Calculated properties

Q: What does r2SCAN give for Ba₄CuInBi₄ [Cm, #8]?
A: The formation energy is -0.85 eV/atom.

Q: What does r2SCAN give for AgZn5C3 [P1]?
A: The density is 6.46 g/cm³, the energy above competing phases is 30 meV/atom, the cohesive energy is 3.67 eV/atom and the states at Fermi level is 0.15 per eV per atom.

Task: estimate the r2SCAN+U result for Fe₃GaO₄F₄ [Pmc2₁, #26].
Answer: magnetic moment 0.00 μB/atom

Task: estimate the r2SCAN result for MnB4 [Pnnm].
Answer: formation energy -0.23 eV/atom